DFT results

Task: estimate the RPBE//rev-vdW-DF2 result for the reaction Ru(cyclo[C(CHCH3)CHCHCHCH])* → Ru* + cyclo[C(CHCH3)CHCHCHCH]* on Ru(0001) (remark: this method puts whole depositions too far uphill).
Answer: Δ_rE for separately adsorbed species -0.56 eV

Task: estimate the RPBE//rev-vdW-DF2 result for the reaction MoO2(acac)2* + O* → MoO2(acac)* + CH3C(O)2CHC(CH3)O* on Mo(321) (acac: acetylacetonate) (remark: this method puts whole depositions too far uphill).
Answer: Δ_rE for separately adsorbed species -0.70 eV